* O_i near the SiO$_{2}$/Si$_{3}$N$_{4}$ interface, 3.0 Å from interface 1 in a-SiO$_{2}$, bonded to 2 Si for q = 0 and to 2 Si for q = -2: r2SCAN (remark: one site in one model; the defect moves or rebonds away from this site; not converged with the cell's size; the same calculation in HSE06 missed its lab check) (0/-2) charge transition level above the VBM of amorphous Si$_{3}$N$_{4}$ 0.92 eV